formula  system  method  remark  result
free pair of neutral phosphorus and rhenium atoms  state: lowest found, energy reference: free atoms  scalar-relativistic MP2  not checked against measurements; lacks spin-orbit coupling, which matters here  interaction energy (1.5 Å apart) 8.438 eV; interaction energy (1.6 Å apart) 3.030 eV; interaction energy (1.8 Å apart) -2.128 eV; interaction energy (2 Å apart) -3.199 eV
gas-phase dissociation InMeCl2⁺ → InMeCl⁺ + Cl  -  ωB97M-V//ωB97X-D3(BJ)  not checked against measurements  dissociation energy at 0 K 1.00 eV